{"compound": "Al4AsP3", "space_group": "R3m, #160", "system": "[11-20] axis strained uniaxially by +0.5%", "method": "DFT (PBEsol)", "average volume per atom [Å^3/atom]": 21.1}
{"compound": "TaNbP2", "space_group": "P-6m2", "method": "DFT (r2SCAN)", "average volume per atom [Å^3/atom]": 15.9}
{"compound": "AgHO6V2", "space_group": "R3, #146", "method": "PET-MAD-S 1.6 (machine-learned potential)", "average volume per atom [Å^3/atom]": 10.7}
{"compound": "Mn2Sb2Te5", "space_group": "P-3m1, #164", "system": "[11-20] axis strained uniaxially by +1.5%", "method": "PBE+D3(BJ)", "average volume per atom [Å^3/atom]": 27.7}